Simulation summary

amorphous ZrO$_2$ on an amorphous Al$_2$O$_3$ substrate, O atom (bonded to 3 Al at 1.77 to 1.84 Å; 2.6 Å from the defect's centre; 3.8 Å into the amorphous Al2O3 from the interface) at an O vacancy (charge +2; 5.2 Å into the amorphous Al2O3 from the interface) in a stack / HSE06 ΔSCF (remark: atoms' shifts narrowly missed their lab check; one small model of the interface; includes a wider rearrangement of the stack) / O 1s chemical shift relative to the same atom in the absence of the defect: 0.57 eV